Simulation summary

Calculations on double perovskite Sr₂CoTeO₆ with r²SCAN+rVV10 yield a formation energy of -2.21 eV/atom.
With r2SCAN, we obtain for rutile-type vanadium difluoride a spin polarisation of a current along its best direction of 0.0 %, a largest altermagnetic splitting of 0.00 eV, a mean altermagnetic splitting of 0.000 eV and a lead of the best altermagnetic order over the best other of -5.7 meV per magnetic atom.
With HSE06, we obtain for Tl₂ZnGeTe₄ (No. 121) a theoretical band gap of 0.70 eV.
With r2SCAN, we obtain for Li₄CrMn₂P₃ (No. 12) a net magnetic moment of 0.00 μB/atom.